Calculated properties

* CaGaPt (space group Pnma, #62): r2SCAN meta-GGA density of states within about 0.4 eV of the Fermi level 0.512 states/eV per atom
* Al2CoRu (space group P4/mmm, #123): DFT (PBEsol) lattice constant a 2.910 Å, lattice constant c 5.801 Å, density 7.234 g/cm³, mean distance to the nearest neighbour 2.503 Å, shortest distance between two atoms 2.489 Å